First-principles data

When Hf on Al's site in CuAl2 in I4/mcm is calculated with r2SCAN meta-GGA, the Hf magnetic moment is 0.0 Bohr magnetons, the relaxation volume is 6.1 Å³, the minimum Hf-Cu distance is 2.75 Å and the minimum Hf-Al distance is 2.80 Å. We ran ωB97M-V without VV10//ωB97X-D3(BJ) on gaseous SnCl3(NH2) (name: amidotrichlorotin) (remark: not checked against measurements) and found that its orientationally averaged static electronic polarizability is 13.1 Å³. When the elementary step SiBrCl2* + * → SiBrCl* + Cl* on tetragonal MoSi2(112) with Si termination is calculated with RPBE//rev-vdW-DF2 (remark: not checked against measurements), the reaction energy for separately adsorbed reactants and products is -0.16 eV. We ran scalar-relativistic r²SCAN on an isolated system of one neutral silicon atom and one neutral titanium atom (lowest electronic state found, unrestricted calculation) and found that its Nα − Nβ at R = 0.15 Å is 2, its Nα − Nβ at R = 0.2 Å is 2, its Nα − Nβ at R = 0.25 Å is 2, its Nα − Nβ at R = 0.35 Å is 2, its Nα − Nβ at R = 0.4 Å is 2 and its Nα − Nβ at R = 0.45 Å is 2. When MoO2* → MoO* + O* on Mo(110) is calculated with rev-vdW-DF2 (remark: this method puts whole depositions too far uphill), the reaction energy for separately adsorbed reactants and products is 0.02 eV. When one Y atom on free-standing graphene with a single C vacancy (where it lands) is calculated with r²SCAN+rVV10 (remark: this method missed its lab check), the out-of-plane distance from the center plane of the sheet is 1.79 Å. When Si-Si bond cleavage in Si(SiH3)2(OH)-SiH3 (a cluster model of silicon) by HF in aqueous solution (1 further explicit water, etchant at 1 mol/L, associative path) is calculated with LC-ωPBE-D3(BJ)/SMD//B3LYP-D4 (remark: this method missed its lab check), the Gibbs free energy of the reactant complex relative to the separated reactants at 25 °C is 18.8 kJ mol⁻¹, the ΔG at 25 °C from the separated reactants to the first transition state (Si–F bond formation with hydrogen transfer) is 98.7 kJ mol⁻¹, the relative free energy ΔG of the adduct IM1 at 25 °C (separated reactants taken as zero) is 69.3 kJ mol⁻¹, the Gibbs free energy of the second intermediate (bond cleaved, new group on the central atom) relative to the separated reactants at 25 °C is 151.6 kJ mol⁻¹, the G_rel of the 3rd TS (H transfer, T = 25 °C, zero at separated reactants) is 157.4 kJ mol⁻¹ and the relative free energy of the product complex (PC) at 25 °C, with the sum of the isolated reactants set to zero is -74.9 kJ mol⁻¹. We ran ωB97X-D3(BJ) on TS(MoOCl3 + CH3OH → Mo(CH3O)(OH)Cl3, gas-phase addition) (doublet reaction channel) and found that its unsigned imaginary frequency νi is 1748 cm^-1, its total Hirshfeld charge of the reactant 1 fragment is 0.01 e and its sum of atomic spin populations over the first reactant is 0.95. When an O atom (bonded to 3 In and 1 Zn at 1.90 to 2.38 Å) in amorphous In-Zn oxide (In:Zn = 1:1) (defect-free, quenched sample 1) is calculated with HSE06 on r²SCAN geometries (remark: such values missed their lab check; a learned potential made the glass), the NQCC C_Q for ¹⁷O is 2.42 MHz. We ran RPBE on a single molybdenum adatom on Co(0001) whose surface layer is a quarter Bi (remark: the adatom is metastable, as it's lower once it enters or rearranges the surface; the added element's arrangement is assumed) and found that its d(ad–Co), shortest, most stable site is 2.32 Å, its height above the topmost atom of the clean surface at the most stable adsorption site is 0.52 Å, its Bader charge at the most stable site is 0.26 e and its adatom local spin magnetic moment, magnitude, by Hirshfeld analysis at the energetically most favourable site is 0.33 Bohr magnetons. When gaseous AsHCl2⁻ (doublet, anion of: dichloroarsine) is calculated with ωB97X-D3(BJ), the zero-point energy is 0.233 eV. We ran ωB97M-V//r²SCAN+rVV10 on H2O adsorbed on fluorinated MgO(111), with 13.1 bridging F per nm² (associative (non-dissociative) adsorption at 1.09 nm⁻²) (remark: not checked against measurements) and found that its adsorption energy, negative when adsorption is favourable is -0.12 eV. When the band of the N-H stretch of hydrogen-bonded NH2 bonded to Al (one mode per cell) at the reacting site after the step N-H* + HfCl4 → N-HfCl3* + HCl on AlN(10-10) fully covered with Al–NH2 and N–H groups (one adsorbate per top-layer Al or N) (computational cell 0.9 nm² in area) is calculated with rev-vdW-DF2 (remark: not checked against measurements; the product may have lower forms), the absolute IR intensity A per cell (E-field perpendicular to the surface) is 1.2 km/mol. When W replacing Ge (W_Ge) in GeSi3 in P-4m2, no. 115 (ordered alloy, elemental reference states for all atomic chemical potentials) is calculated with r²SCAN with HSE06 band edges (remark: not checked against measurements), the E_form (EF at midgap) is 3.50 eV and the equilibrium charge state for a mid-gap Fermi level is 0.00 e. When the gas-phase dissociative ionization e⁻ + Sn(iPr) → Sn⁺ + iPr + 2 e⁻ is calculated with r²SCAN-D4//ωB97X-D3(BJ) (remark: not checked against measurements), the Eth (thermochemical, 0 K) is 8.93 eV. When the (111) planar fault of intrinsic type in a random face-centered cubic Al0.917Mg0.083 alloy (unsegregated) is calculated with RPBE on r²SCAN geometries (remark: the same calculation in r2SCAN missed its lab check), the stacking-fault energy γSF is 117 mJ/m².